Computed values

[PBEsol] cubic Ti-Ni-Au compound TiNi4Au [F-43m], at 7.5 GPa: D(E) averaged from about 0.2 eV below to about 0.2 eV above EF = 0.619 states/eV per atom
[SCAN] tetragonal BaAlGeF [P4/nmm] (remark: doubtful: it includes the strain energy of another functional's geometry): formation enthalpy = -1.90 eV/atom